Calculated properties

At the r²SCAN+rVV10 with HSE06 band edges level, the gold interstitial (Auᵢ) in As₂Se₃ (C2/m) (remark: a lower state may be missing; this method missed its lab check) shows a highest stable defect charge state of 1 e and a lowest thermodynamically stable charge state of -1 e.
At the r²SCAN with HSE06 band edges level, Mn on Ti's site in Pb2ZrTiO6 (R3m) (remark: a charge may not be stable; a lower state may be missing; a further charge may be stable; this method missed its lab check) shows a highest stable defect charge state of 3 e.
According to DD-RSH-CAM, a zirconium-for-aluminum substitution (Zr_Al) in ordered Ga₀.₂₅Al₀.₇₅P (P4̄3m) (an ordered alloy) (remark: a further charge may be stable; this method missed its lab check) has a highest stable defect charge state of 1 e and a lowest thermodynamically stable charge state of 0.00 e.
At the DD-RSH-CAM level, P on O's site in tetragonal PbTiO3 (P4mm) (on the 2c site with 2 Ti neighbours at a mean 1.97 Å) (remark: this method missed its lab check) shows a highest stable defect charge state of 7 e and a lowest thermodynamically stable charge state of -1 e.
At the HSE06 hybrid DFT level, Sn on Zn's site in zinc-blende ZnS (F-43m) shows a highest stable defect charge state of 2 e and a lowest thermodynamically stable charge state of 0.00 e.
According to HSE06 hybrid DFT, a rhodium-for-aluminum substitution (Rh_Al) in luzonite Ga₀.₇₅Al₀.₂₅As (an ordered alloy) (remark: a charge may not be stable) has a highest stable defect charge state of 2 e and a lowest thermodynamically stable charge state of -2 e.
At the DD-RSH-CAM level, an iron-for-aluminum substitution (Fe_Al) in ordered In₀.₅Al₀.₅P (P4̄m2) (remark: this method missed its lab check) shows a highest stable defect charge state of 0.00 e and a lowest thermodynamically stable charge state of -1 e.
At the HSE06 hybrid DFT level, P on Mg's site in MgZn3Se4 (P-43m) (an ordered alloy) (remark: a further charge may be stable) shows a highest stable defect charge state of 3 e and a lowest thermodynamically stable charge state of -1 e.
According to HSE06 hybrid DFT, La on Bi's site in Aurivillius-phase SrBi2Ta2O9 (Cmc21) (remark: the carriers may be the host's own; a charge may not be stable; a further charge may be stable) has a highest stable defect charge state of 4 e.